PBEsol+SOC run on ordered Sr0.5Ca1.5Cu in P4mm, tetragonal finished: average DOS within approximately ±0.2 eV of the Fermi level = 0.953 states/eV per atom
WC run on Fr2MoAgI6 in Fm-3m, cubic finished: largest local spin magnetic moment μ_spin = 2.159 μ_B
GFN1-xTB (tight binding) run on NbRh7 in Fm-3m, cubic finished: shear modulus (VRH average) = 127.7 GPa, Hill-averaged Young's modulus = 318.4 GPa, elastic stiffness constant C11 = 347.4 GPa, elastic stiffness constant C12 = 140.4 GPa, elastic stiffness constant C44 = 146.9 GPa, Poisson's ratio (Voigt–Reuss–Hill average) = 0.247
vdW-DF2 run on SrCaMnSeO6 in I-4, tetragonal (remark: not the ground state) finished: enthalpy of formation = -2.2 eV per atom